Simulation summary

Calculations on RhH(CO)4* → Rh(CO)4* + H* on Rh(111) precovered with 6.0 CO/nm² (simulation cell of 1.01 nm² in the surface plane) with r²SCAN+rVV10//rev-vdW-DF2 (remark: the same calculation in rev-vdW-DF2 missed its lab check on clean surfaces' barriers; a ligand is bound by another atom than usual; the layer rearranges into a higher form than its reference, and a lower one may exist; the slab's lower magnetic state isn't used) yield an Ea,rev (from separately adsorbed products) of 1.01 eV.
Calculations on N3≡Ga• + SH near the polar-face SiO2/Al0.25Ga0.75N interface (within Al0.25Ga0.75N at 0.6 Å from interface 1, formed by SiO2 and the metal-polar (0001) surface of Al0.25Ga0.75N) with HSE06 (remark: one site in one model; the passivant also bonds to other atoms; its depth differs with its charge) yield a net spin moment, q = 0 of 0.00 Bohr magnetons.
With r²SCAN+rVV10, we obtain for the reaction Al* + 3 F* + TMEDA(g) → Al vacancy + AlF3(TMEDA)(g) (TMEDA = tetramethylethylenediamine) at a top Al atom (originally bonded to 5 F) on α-AlF3(11-20) (1.39 nm² cell) (remark: not checked against measurements) an overall reaction energy per atom removed of 1.97 eV.
Calculations on (Sc, Nb) co-doped SrZrO3 perovskite (1 Sc and 1 Nb on Zr sites per 8 f.u.) (lowest-energy configuration in the search, zero-stress geometry, symmetry P-1) with HSE06 on r²SCAN+rVV10 geometries (remark: not checked against measurements) yield a calculated bandgap energy of 4.52 eV.
Calculations on Ir on the B site in cubic BAs (space group F-43m, cubic) with r²SCAN with HSE06 band edges (remark: a charge may not be stable) yield a highest stable charge state of 2 e.
Calculations on zinc blende GaN with Sr on 16.7% of the cation sites and Ge on 16.7% of the cation sites (stress-free, one quasi-random Ga32Sr8Ge8N48 cell) with PBEsol (remark: not checked against measurements) yield an E − Ewz of 39.5 meV per formula unit.
With harmonic transition-state theory on rev-vdW-DF2, we obtain for Nb(CH3)3Cl2* → Nb(CH3)3Cl* + Cl* on the Si-terminated NbSi2(10-12) surface with 3.3 N(CH3)2/nm² preadsorbed (simulation cell of 1.53 nm² in the surface plane) (remark: this method missed its lab check on clean surfaces' barriers; the layer rearranges into a higher form than its reference, and a lower one may exist; the surface itself rearranges; the search may have missed a lower arrangement of the layer; may be too fast, as any rise to the separated fragments isn't counted) a log10 k_fwd (s⁻¹) at 200 °C of 11.2, a log10 k_fwd (s⁻¹) at 300 °C of 11.8 and a log10 k_fwd (s⁻¹) at 400 °C of 12.3.
With RPBE on rescaled r²SCAN geometries, we obtain for B trapped at a vacancy of V in VC (space group Fm-3m) (B next to 4 C, host C displaced off the lattice sites, including the vacancy's formation, B taken from α-rhombohedral B, removed V referred to the pure element) (remark: not checked against measurements; run without spin, though r2SCAN would give the crystal moments) a dissolution energy neglecting zero-point vibrations of 3.07 eV.
With PBEsol, we obtain for copper as a solute on the (111) face of Al (space group Fm-3m, cubic) (Cu substituting for a surface-layer Al atom at the foot of the close-packed B-type step (triangular microfacet) on unreconstructed vicinal (332), terrace width 13.1 Å, one Cu per 8.5 Å of step) (remark: converged only to about 0.04 eV) a ΔΦ relative to the clean surface of -0.01 eV.
With PBEsol, we obtain for wurtzite GaN with 16.7% Ca and 16.7% Zr on the cation sublattice ((0001) film, in-plane biaxial strain -2%, a single quasi-random Ga32Ca8Zr8N48 configuration) (remark: not checked against measurements) a static dielectric constant in the c-plane, strain-clamped of 12.05 and a low-frequency dielectric constant for E ∥ c, clamped cell of 14.01.
Calculations on Mg-substituted wurtzite ZnS (16.7% cation-site substitution) (stress-free, Zn40Mg8S48 SQS supercell, one configuration) with LDA (remark: not checked against measurements) yield an electromechanical coupling factor kt² of 0.8 %.
With HISS, we obtain for interstitial O near the interface of amorphous HfO2 on amorphous InGaZn4O7 (4.0 Å into the amorphous InGaZn4O7 from interface 2, bonded to 1 O at charge +2, bonded to 4 Zn at charge -2) (remark: one site in one model; shallow levels aren't counted) a lowest-formation-energy charge state with the Fermi level at the valence band edge of amorphous InGaZn4O7 of 2 e and an equilibrium charge state at EF = EC in a-InGaZn4O7 of -2 e.
Calculations on one oxygen atom introduced into the amorphous Ti35Si22N43 structure (in one cell, at the most stable site, with nearby atoms Si 1.63, Ti 2.02, Ti 2.14 Å away, without zero-point energy) with PBEsol on rescaled r²SCAN geometries (remark: not checked against measurements; a most stable site has a host atom moved to another place, and a lower one may have been missed; a learned potential made the glass) yield a lowest site solution energy per atom referenced to gaseous O2 in its triplet state of -4.26 eV.
Calculations on the reaction SiHCl3(g) → SiHCl2* + Cl* (dissociative adsorption; SiHCl2 goes to the Ge atom and Cl to the Ga atom) at the two atoms of one dimer (bare Ge and bare Ga) on otherwise H-covered Ge(001)-2×1 (2.56 nm² cell) with transition-state theory on HSE06-D3(BJ)//r²SCAN+rVV10 (remark: r2SCAN+rVV10 missed its lab check on barriers) yield a lg(r/s⁻¹) per free surface site, gas → TS, 1 Torr, 300 °C of 0.6, a lg(r/s⁻¹) per free surface site, gas → TS, 1 Torr, 400 °C of 0.7, a lg(r/s⁻¹) per free surface site, gas → TS, 1 Torr, 500 °C of 0.8, a lg(k/s⁻¹), adsorbed state → TS, at 300 °C of 6.2, a lg(k/s⁻¹), adsorbed state → TS, at 400 °C of 7.1 and a lg(k/s⁻¹), adsorbed state → TS, at 500 °C of 7.8.
Calculations on vanadium diffusing interstitially in TaN (space group P-62m, hexagonal) with optB86b-vdW on r²SCAN geometries (remark: not checked against measurements) yield an Em in the (001) plane of 1.25 eV and a 3D migration barrier of 1.47 eV.
Calculations on solid Re(C10H15)(CO)3 (C10H15 has SMILES CC1=C(C)CC(C)=C(C)[CH-]1) (molecular solid in P21/c, primitive cell of 4 formula units, assumed to pack like the corresponding manganese compound) with rev-vdW-DF2 (remark: this method missed its lab check on differences between like compounds; probably too high, as the crystal has no thermal expansion or disorder) yield a subl. entropy (298 K, 1 bar) of 207 J/(mol K).